Relaxed structures from a DFT study of As on Al's site at the Al core of the perfect 60° dislocation in AlAs (F-43m)

They can include metastable forms and reference structures, such as a clean host or a free molecule. Learned potentials proposed many of the starting structures, and made any amorphous part.

The defect in the dipole's cell (Al287As289, charge -1, net moment 1 μB), relaxed in r2SCAN:
576
Lattice="18.933 -19.7561 -0.9002 22.6942 19.7561 0.4501 0 0 16.0645" pbc="T T T"
As 24.899 -0.389 -0.156
Al 27.127 0.59 -0.222
As 23.042 -3.68 0.004
Al 18.328 -2.872 -0.017
Al 25.358 -2.837 0.024
Al 23.199 -6.149 0.13
As 16.087 -3.749 0.071
As 20.664 -16.868 0.2
Al 23.036 -16.033 0.201
As 23.202 -13.562 0.227
Al 25.562 -12.766 0.242
As 25.62 -10.271 0.218
Al 20.94 -9.444 0.213
As 20.889 -6.979 0.152
As 27.976 -6.907 0.192
Al 16.259 -6.195 0.218
As 30.373 -3.418 0.189
Al 16.132 -16.052 0.256
As 16.286 -13.595 0.316
Al 18.589 -12.745 0.256
As 18.634 -10.284 0.26
Al 27.962 -9.429 0.257
Al 30.316 -5.98 0.256
Al 14.051 -9.506 0.379
As 14.001 -7.074 0.39
Al 11.622 -3.013 0.423
Al 32.914 -2.768 0.433
As 11.117 -0.632 0.358
As 11.763 -10.335 0.501
Al 9.457 -6.38 0.618
As 33.657 -0.386 0.577
As 40.494 -0.435 0.584
Al 36.023 0.431 0.602
As 7.137 -7.063 0.724
As 9.448 -3.995 0.75
As 36.521 2.858 0.762
Al 32.087 3.85 0.842
Al 5.164 -2.84 0.881
As 29.92 2.781 0.909
Al 34.448 7.001 0.881
Al 1.228 0.45 1.038
As 32.133 6.271 0.972
As 5.743 -0.425 1.076
Al 8.184 0.34 1.08
As 8.851 2.76 1.132
Al 29.839 10.279 1.097
As 11.327 6.015 1.236
Al 27.572 7.091 1.18
As 27.532 9.514 1.201
Al 11.355 3.466 1.254
As 25.316 6.193 1.307
Al 13.659 6.94 1.306
As 13.669 9.461 1.25
As 20.677 9.454 1.331
Al 16.018 10.281 1.311
Al 22.985 10.297 1.299
As 16.087 12.766 1.306
As 23.043 12.756 1.324
Al 18.447 13.572 1.343
Al 25.351 13.613 1.282
As 16.245 2.846 1.439
Al 25.456 3.742 1.383
As 18.405 6.158 1.377
Al 20.716 6.99 1.367
As 18.659 16.036 1.394
As 25.534 16.068 1.363
Al 21.035 16.889 1.403
As 14.414 -0.526 1.534
As 23.207 2.869 1.483
Al 18.555 3.691 1.472
Al 16.657 0.393 1.645
As 21.351 -0.434 1.745
Al 23.611 0.435 1.76
As 28.368 -0.38 1.929
As 19.517 -3.711 2.012
Al 21.798 -2.872 1.982
As 26.632 -3.639 2.072
Al 14.912 -2.917 2.059
Al 19.548 -16.032 2.217
Al 22.05 -12.736 2.236
As 22.105 -10.267 2.223
Al 24.436 -9.447 2.218
As 17.418 -7.015 2.225
As 24.404 -6.968 2.153
Al 19.7 -6.168 2.151
Al 26.733 -6.124 2.18
Al 29.005 -2.785 2.164
As 17.22 -16.899 2.25
As 19.722 -13.571 2.257
Al 15.17 -12.754 2.334
As 29.121 -10.318 2.281
Al 17.48 -9.466 2.271
As 31.479 -6.883 2.292
As 15.193 -10.313 2.372
Al 12.854 -6.277 2.414
Al 33.864 -6.135 2.41
As 12.735 -3.857 2.411
As 34.044 -3.658 2.448
Al 10.615 -9.557 2.528
Al 36.479 -2.862 2.507
As 10.595 -7.15 2.598
As 37.074 -0.446 2.603
Al 39.429 0.422 2.603
Al 32.801 0.667 2.573
Al 6.049 -6.217 2.755
Al 8.444 -3.106 2.796
Al 35.463 3.763 2.777
As 6.131 -3.781 2.866
As 33.149 3.059 2.868
As 35.568 6.192 2.87
As 2.298 -0.406 3.046
As 30.429 0.296 3.023
Al 28.823 3.74 2.976
Al 31.001 7.061 2.996
As 9.012 -0.732 3.104
Al 4.677 0.445 3.081
As 5.24 2.876 3.107
Al 7.673 3.632 3.136
As 28.735 6.195 3.104
As 30.983 9.479 3.075
As 7.784 6.126 3.156
Al 10.157 6.909 3.225
Al 12.506 10.342 3.242
Al 26.408 10.319 3.223
As 12.661 2.733 3.294
As 14.88 6.134 3.336
Al 24.17 7.013 3.317
As 17.189 9.45 3.328
As 24.121 9.466 3.299
Al 19.52 10.275 3.339
As 26.438 12.758 3.276
Al 21.92 13.586 3.342
Al 13.131 0.266 3.442
As 26.61 2.851 3.369
Al 14.988 3.646 3.409
As 21.884 6.166 3.38
Al 17.212 6.972 3.374
As 19.59 12.743 3.35
As 22.13 16.045 3.404
Al 24.468 16.92 3.386
As 19.762 2.863 3.505
Al 22.044 3.708 3.479
As 17.882 -0.438 3.7
Al 20.151 0.416 3.717
As 24.771 -0.453 3.803
Al 27.003 0.434 3.82
As 23.012 -3.715 4.019
Al 18.328 -2.873 3.998
Al 25.322 -2.875 4.038
Al 23.183 -6.175 4.147
As 16.087 -3.748 4.087
As 20.663 -16.87 4.217
Al 23.035 -16.035 4.218
As 23.2 -13.565 4.243
As 25.616 -10.276 4.235
Al 20.931 -9.457 4.228
As 20.874 -6.995 4.167
As 27.969 -6.918 4.211
Al 16.259 -6.193 4.233
As 30.369 -3.438 4.224
Al 16.112 -16.055 4.262
As 16.276 -13.6 4.329
Al 18.58 -12.751 4.27
Al 25.56 -12.77 4.258
As 18.625 -10.292 4.275
Al 27.959 -9.436 4.273
Al 30.311 -5.994 4.286
Al 14.057 -9.498 4.395
As 14.003 -7.068 4.406
Al 11.622 -3.018 4.437
Al 32.921 -2.738 4.441
As 11.116 -0.638 4.369
As 11.77 -10.316 4.516
Al 9.456 -6.387 4.631
As 33.654 -0.356 4.616
As 40.487 -0.434 4.614
Al 36.016 0.425 4.62
As 7.137 -7.076 4.735
As 9.448 -4.001 4.764
As 36.498 2.855 4.765
Al 5.164 -2.841 4.898
Al 32.127 3.921 4.944
Al 34.466 7.025 4.899
As 32.151 6.328 4.991
As 5.743 -0.425 5.094
Al 8.183 0.34 5.096
Al 1.224 0.449 5.06
As 8.852 2.76 5.148
As 29.851 3.167 5.095
Al 27.6 7.023 5.143
Al 29.839 10.263 5.104
As 27.545 9.461 5.191
Al 11.356 3.466 5.27
As 11.327 6.015 5.252
As 25.329 6.173 5.308
Al 13.659 6.939 5.323
As 13.669 9.46 5.268
As 20.678 9.452 5.347
Al 16.017 10.282 5.329
Al 22.986 10.294 5.313
As 16.086 12.768 5.326
As 23.044 12.754 5.341
Al 25.351 13.612 5.298
Al 25.474 3.725 5.373
As 18.407 6.157 5.394
Al 20.718 6.988 5.384
Al 18.446 13.574 5.361
As 18.655 16.038 5.416
As 25.534 16.067 5.38
Al 21.032 16.89 5.422
Al 30.236 0.786 5.484
As 16.247 2.846 5.457
As 23.22 2.858 5.494
Al 18.558 3.69 5.49
As 14.415 -0.524 5.551
Al 16.659 0.394 5.664
As 21.349 -0.438 5.769
Al 23.613 0.421 5.78
As 28.173 -0.369 5.885
As 19.513 -3.714 6.029
Al 21.793 -2.878 5.999
As 26.607 -3.664 6.084
Al 14.914 -2.914 6.076
Al 28.942 -2.737 6.141
Al 19.538 -16.035 6.23
As 22.099 -10.274 6.239
Al 24.429 -9.456 6.234
As 17.416 -7.015 6.241
As 24.393 -6.981 6.169
Al 19.698 -6.17 6.168
Al 26.72 -6.137 6.198
As 17.205 -16.9 6.258
As 19.716 -13.575 6.272
Al 22.045 -12.742 6.251
As 29.12 -10.319 6.298
Al 17.48 -9.466 6.288
As 31.481 -6.889 6.314
Al 15.171 -12.753 6.351
As 15.194 -10.311 6.388
Al 12.859 -6.271 6.431
Al 33.862 -6.125 6.427
As 12.737 -3.851 6.428
Al 10.624 -9.543 6.547
As 34.03 -3.645 6.467
Al 36.467 -2.861 6.526
As 10.6 -7.138 6.615
As 37.04 -0.442 6.637
Al 39.405 0.422 6.629
Al 32.54 0.668 6.599
Al 6.052 -6.222 6.766
Al 8.447 -3.108 6.81
Al 35.471 3.762 6.796
As 6.134 -3.785 6.879
As 33.183 3.026 6.906
As 35.573 6.193 6.886
Al 31.019 7.092 7.029
As 9.016 -0.733 7.118
As 2.297 -0.405 7.064
Al 4.676 0.445 7.098
As 5.24 2.876 7.124
Al 28.756 3.91 7.139
As 30.991 9.505 7.096
Al 7.673 3.632 7.153
As 7.783 6.125 7.173
As 28.722 6.321 7.178
Al 10.157 6.909 7.242
Al 26.42 10.296 7.218
As 12.662 2.735 7.311
Al 24.181 7.004 7.324
As 17.189 9.451 7.344
As 24.127 9.457 7.307
Al 12.506 10.338 7.261
As 26.443 12.741 7.28
As 26.586 2.916 7.417
Al 14.989 3.647 7.426
As 14.88 6.135 7.352
As 21.892 6.162 7.392
Al 17.212 6.972 7.389
Al 19.52 10.276 7.355
As 19.59 12.743 7.366
Al 21.92 13.586 7.356
As 22.129 16.045 7.421
Al 24.468 16.921 7.401
Al 13.133 0.269 7.46
As 19.771 2.863 7.521
Al 22.055 3.704 7.491
As 17.885 -0.437 7.721
Al 20.156 0.417 7.74
As 24.808 -0.423 7.839
Al 27.031 0.517 7.823
As 23.019 -3.703 8.036
Al 18.329 -2.871 8.017
As 16.088 -3.745 8.104
Al 25.328 -2.856 8.051
As 20.659 -16.87 8.23
Al 23.033 -16.035 8.232
Al 20.933 -9.453 8.245
As 20.878 -6.99 8.184
As 27.968 -6.916 8.226
Al 23.187 -6.166 8.162
As 30.344 -3.414 8.208
Al 16.115 -16.057 8.278
As 16.278 -13.6 8.345
As 23.198 -13.565 8.259
Al 25.559 -12.769 8.275
Al 18.582 -12.75 8.287
As 18.627 -10.29 8.291
As 25.616 -10.276 8.252
Al 27.959 -9.435 8.29
Al 16.262 -6.19 8.25
Al 30.304 -5.976 8.289
Al 14.062 -9.493 8.412
As 14.006 -7.064 8.423
As 11.118 -0.633 8.389
As 11.776 -10.31 8.534
Al 11.624 -3.013 8.455
Al 32.89 -2.738 8.463
Al 9.459 -6.379 8.649
As 40.479 -0.434 8.63
As 33.523 -0.333 8.617
Al 35.927 0.434 8.628
As 7.139 -7.062 8.754
As 9.45 -3.994 8.782
As 36.502 2.852 8.782
Al 5.166 -2.842 8.91
Al 34.476 7.031 8.916
Al 32.167 3.93 8.95
As 32.161 6.336 9.016
As 5.746 -0.426 9.108
Al 8.186 0.34 9.11
Al 1.218 0.449 9.076
As 29.896 3.142 9.125
Al 29.843 10.28 9.126
As 8.852 2.76 9.164
Al 27.578 7.088 9.204
As 27.537 9.511 9.227
Al 11.356 3.467 9.286
As 11.327 6.016 9.269
As 25.321 6.198 9.339
Al 13.659 6.94 9.34
As 13.67 9.46 9.286
Al 16.017 10.284 9.344
Al 22.99 10.293 9.322
As 16.086 12.771 9.34
Al 25.355 13.608 9.303
Al 25.455 3.753 9.421
As 18.41 6.157 9.408
Al 20.721 6.987 9.396
As 20.681 9.451 9.36
As 23.047 12.753 9.352
Al 18.446 13.575 9.377
As 18.653 16.038 9.431
As 25.537 16.063 9.39
Al 21.029 16.888 9.437
As 16.251 2.848 9.473
As 23.214 2.865 9.523
Al 18.562 3.691 9.505
As 14.419 -0.521 9.569
Al 16.663 0.396 9.684
As 21.365 -0.43 9.794
Al 23.631 0.432 9.808
As 28.253 -0.344 9.872
As 19.519 -3.708 10.047
Al 21.801 -2.87 10.017
As 26.623 -3.641 10.098
Al 14.916 -2.912 10.093
Al 30.24 0.956 10.069
Al 19.542 -16.034 10.244
As 24.401 -6.969 10.185
Al 19.703 -6.164 10.185
Al 26.728 -6.121 10.212
Al 28.969 -2.739 10.162
As 17.212 -16.901 10.272
As 19.719 -13.572 10.288
Al 22.047 -12.737 10.267
As 22.103 -10.268 10.255
As 29.12 -10.316 10.315
Al 17.487 -9.46 10.305
Al 24.433 -9.447 10.25
As 17.422 -7.009 10.258
As 31.476 -6.875 10.322
Al 15.184 -12.743 10.369
As 15.202 -10.303 10.405
Al 12.861 -6.266 10.448
Al 33.861 -6.122 10.44
As 12.739 -3.848 10.445
As 34.027 -3.643 10.477
Al 36.462 -2.859 10.539
Al 10.628 -9.537 10.564
As 10.602 -7.133 10.632
As 37 -0.432 10.634
Al 39.382 0.425 10.636
Al 32.65 0.693 10.709
Al 6.052 -6.213 10.785
Al 8.447 -3.104 10.827
Al 35.507 3.781 10.816
As 6.134 -3.779 10.896
As 33.221 3.063 10.929
As 35.587 6.209 10.905
As 9.014 -0.73 11.135
As 2.301 -0.408 11.075
Al 4.679 0.444 11.112
As 5.239 2.876 11.139
Al 31.028 7.103 11.051
As 30.995 9.514 11.114
Al 7.673 3.632 11.169
Al 28.784 3.915 11.18
As 7.784 6.127 11.189
As 28.733 6.327 11.197
Al 26.406 10.331 11.246
As 12.662 2.736 11.326
Al 10.157 6.911 11.259
Al 24.167 7.024 11.346
As 24.121 9.474 11.327
Al 12.504 10.347 11.274
As 26.438 12.767 11.301
As 26.607 2.927 11.436
Al 14.989 3.648 11.441
As 14.882 6.135 11.368
As 21.885 6.167 11.412
Al 17.213 6.973 11.403
As 17.192 9.451 11.357
Al 19.523 10.275 11.368
As 19.593 12.742 11.38
Al 21.924 13.583 11.37
As 22.132 16.042 11.433
Al 24.471 16.917 11.413
Al 13.133 0.27 11.475
As 19.768 2.866 11.541
Al 22.05 3.71 11.515
As 17.894 -0.432 11.74
Al 20.167 0.421 11.762
As 24.863 -0.405 11.863
Al 27.099 0.536 11.864
Al 18.333 -2.867 12.033
As 16.092 -3.742 12.121
As 23.034 -3.689 12.053
Al 25.347 -2.843 12.072
As 20.659 -16.869 12.246
Al 23.033 -16.034 12.248
As 20.886 -6.982 12.201
As 27.972 -6.906 12.241
Al 23.195 -6.155 12.179
As 30.352 -3.403 12.237
Al 16.134 -16.054 12.295
As 23.2 -13.563 12.275
Al 25.56 -12.766 12.291
Al 18.588 -12.745 12.304
As 18.633 -10.285 12.308
As 25.618 -10.271 12.268
Al 20.939 -9.446 12.262
Al 27.961 -9.428 12.306
Al 16.265 -6.186 12.266
Al 30.307 -5.969 12.306
As 16.286 -13.596 12.363
Al 14.066 -9.489 12.428
As 14.009 -7.06 12.439
As 11.117 -0.631 12.402
Al 11.624 -3.011 12.472
Al 32.896 -2.749 12.481
As 11.78 -10.305 12.551
As 40.479 -0.433 12.629
Al 9.46 -6.377 12.666
As 33.56 -0.357 12.69
Al 35.951 0.432 12.664
As 7.139 -7.058 12.771
As 9.45 -3.993 12.798
As 36.528 2.851 12.799
Al 5.166 -2.84 12.929
Al 34.48 7.036 12.933
Al 32.171 3.932 12.972
As 32.166 6.34 13.035
As 5.746 -0.425 13.124
Al 8.186 0.341 13.128
Al 1.22 0.449 13.084
Al 29.842 10.285 13.144
As 8.852 2.761 13.18
As 29.919 3.107 13.15
Al 27.569 7.108 13.208
As 27.533 9.528 13.238
Al 11.356 3.467 13.302
As 11.328 6.017 13.284
As 25.316 6.212 13.35
As 13.67 9.463 13.298
Al 22.986 10.298 13.346
Al 25.352 13.615 13.329
Al 25.461 3.77 13.434
As 18.406 6.159 13.425
Al 13.659 6.941 13.354
Al 20.716 6.991 13.414
As 20.678 9.454 13.378
Al 16.019 10.283 13.357
As 16.087 12.77 13.351
As 23.045 12.756 13.372
Al 18.448 13.574 13.389
As 18.656 16.038 13.439
As 25.536 16.069 13.41
Al 21.032 16.888 13.449
As 16.246 2.848 13.488
As 23.223 2.871 13.539
Al 18.556 3.692 13.521
As 14.415 -0.522 13.582
Al 16.657 0.396 13.696
As 21.393 -0.421 13.812
Al 23.668 0.443 13.831
As 28.36 -0.274 13.932
Al 21.809 -2.863 14.034
As 19.526 -3.702 14.063
As 26.648 -3.615 14.117
Al 14.915 -2.912 14.109
As 24.411 -6.956 14.202
Al 19.707 -6.159 14.201
Al 26.739 -6.103 14.228
Al 28.992 -2.694 14.199
As 17.216 -16.898 14.296
Al 19.547 -16.032 14.264
As 19.723 -13.569 14.305
Al 22.051 -12.733 14.284
As 22.109 -10.262 14.272
As 29.121 -10.316 14.329
Al 17.489 -9.456 14.322
Al 24.439 -9.439 14.267
As 17.425 -7.006 14.274
As 31.481 -6.88 14.335
Al 15.189 -12.737 14.386
As 15.204 -10.299 14.422
Al 12.862 -6.266 14.464
Al 33.866 -6.132 14.455
As 12.738 -3.847 14.462
As 34.038 -3.655 14.49
Al 10.63 -9.534 14.58
As 10.604 -7.131 14.649
Al 36.474 -2.866 14.553
As 37.052 -0.445 14.643
Al 39.415 0.424 14.648
Al 30.186 1.172 14.646
Al 32.648 0.703 14.728
Al 6.05 -6.215 14.804
Al 8.446 -3.105 14.844
Al 35.541 3.793 14.826
As 6.132 -3.78 14.914
As 33.272 3.059 14.921
As 35.594 6.217 14.921
As 2.299 -0.405 15.088
Al 4.678 0.445 15.127
Al 31.028 7.115 15.064
As 30.999 9.524 15.131
As 9.015 -0.731 15.152
As 5.239 2.877 15.154
Al 7.673 3.633 15.184
Al 28.824 3.997 15.179
As 7.784 6.127 15.205
As 28.721 6.39 15.205
As 12.66 2.735 15.342
Al 10.158 6.911 15.274
As 24.12 9.469 15.348
Al 12.507 10.344 15.288
Al 26.407 10.322 15.27
As 26.438 12.76 15.322
As 26.632 2.981 15.44
As 14.88 6.135 15.383
As 21.883 6.169 15.427
Al 17.211 6.974 15.421
Al 24.168 7.018 15.369
As 17.19 9.452 15.374
Al 19.521 10.276 15.386
As 19.59 12.743 15.396
Al 21.921 13.586 15.389
As 22.131 16.045 15.449
Al 24.47 16.921 15.432
Al 13.131 0.268 15.491
Al 14.987 3.647 15.457
Al 22.043 3.712 15.525
As 19.762 2.865 15.552
As 17.883 -0.438 15.747
Al 20.153 0.419 15.764
